First-principles data

[DFT-r2SCAN] O40 Sc3 Ta3 Ti10 Zn8 [Pm, monoclinic]: density = 5.05 g/cm³, energy above competing phases = 41 meV/atom, cohesive energy = 6.17 eV/atom
[r2SCAN+U] SrLa2Co2O6 [C2/m]: density = 6.30 g/cm³, energy above competing phases = 29 meV/atom